DFT results

## α-quartz SiO2 in P3221, C on Si's site next to interstitial K, charge 0, spin 1/2, about C1 symmetry
PBEsol on HSE06 geometries results
net spin on all the C atoms: 0.62 electrons
net spin on all the K atoms: 0.01 electrons
net spin on all the O atoms: 0.34 electrons
net spin on all the Si atoms: 0.03 electrons

## unsupported 5-cation-layer HfO2 (101) slab cleaved from the tetragonal P42/nmc phase, indexed on a 3.6 × 3.6 × 5.2 Å cell, with 3 NH3 taken up on each face per 45 Å² cell
r²SCAN+rVV10 results
remark: not checked against measurements; the bare film is only metastable; it may have no barrier to the lower form; sensitive to the arrangement of H; only metastable
change in ionisation energy from the bare film (from the bulk band edge, mean of both faces): -2.46 eV